1. NiIr4 (space group I4/mmm): r²SCAN shear modulus 202 GPa, elastic modulus 506 GPa